At the GGA-PBEsol level, the neutral C_i defect in Ti4V2C3N3 [P3m1] (48-atom cell, from the pure elements) shows an E_form of 5.47 eV.
At the HISS level, a (110)-oriented surface of HfZrGe2 [Pmc2_1] (9.4 Å film) (remark: doubtful: it includes the strain energy of another functional's geometry) shows a surface energy of 1.93 J/m^2.